At the r²SCAN+rVV10 level, a gain peak (mostly the antisymmetric deformation of CH3 bonded to Ga) in the infrared difference spectrum (after less before, reacting groups only, field normal to the surface, 20 cm-1 line width) of the step O-H* + GaMe3 → O-GaMe2* + CH4 on low-cristobalite SiO$_{2}$(101) (single-silanol coverage: 4.9 nm⁻²) (A$_{cell}$ = 1.6 nm²) (remark: not checked against measurements; the product may have lower forms) shows a height-matched single-line IR intensity gained per simulation cell of 3.4 km/mol.
At the r²SCAN+rVV10 level, a gain peak (mostly the symmetric Ge-H stretch of GeH3 bonded to Si) in the infrared difference spectrum (after less before, reacting groups only, field normal to the surface, 20 cm-1 line width) of the step Ge2H6(g) → GeH3* + GeH3* (at the two atoms of one dimer (bare Si and bare Si)) on otherwise H-terminated Si(001)-2×1 (A$_{cell}$ = 2.4 nm²) (remark: not checked against measurements; this method's intensities are noisy on Si and Ge, and weak ones by twofold or more; the product may have lower forms) shows a height-matched single-line IR intensity gained per simulation cell of 61 km/mol.
At the r²SCAN+rVV10 level, a gain peak (mostly the O-H stretch of hydrogen-bonded OH bonded to two Al) in the infrared difference spectrum (after less before, reacting groups only, field normal to the surface, 20 cm-1 line width) of the step O-HfCl3* + H2O → O-HfCl2(OH)* + HCl (earlier: HfCl4 binds at O-H and loses Cl as HCl) on α-Al$_{2}$O$_{3}$(0001) (hydroxylated, bridging OH: 15.3 nm⁻²) (A$_{cell}$ = 1.4 nm²) (remark: not checked against measurements; the product may have lower forms) shows a height-matched single-line IR intensity gained per simulation cell of 85 km/mol.